Computed values

HSE06 on r²SCAN geometries gives 3C-SiC:Ge (F-43m, [Ge] = 1.5×10²¹ cm⁻³, 3.12% of C sites) (regularly spaced neutral dopants, constrained to the pristine r2SCAN cell, no SO coupling) (remark: not checked against measurements; the valence band edge is ill-defined) a mean energy of the Ge p level in the valence band (above the valence band edge) of -0.19 eV, a bottom of the Ge p level in the valence band (above the valence band edge) of -0.19 eV, a top of the Ge p level in the valence band (above the valence band edge) of -0.19 eV, a filling of the Ge p level in the valence band of 100 % and a share on Ge of the Ge p level in the valence band of 30 %.